Computed values

| Crystal | System | Method | Remark | Depth of the conduction band minimum below the vacuum level, averaged over both faces [eV] | Theoretical energy band gap (counting any surface states) [eV] |
|---|---|---|---|---|---|
| unsupported (100) nanosheet comprising 6 cationic layers of orthorhombic Pca21-ZrO$_2$ | bulk P along [001], NH$_3$ surface density of 2 per 26 Å² on each of the two faces | HSE06 on r2SCAN+rVV10 geometries | not checked against measurements; the lowest empty level may be a vacuum state; sensitive to the arrangement of H; the k-mesh can miss a band edge | 0.61 | 4.51 |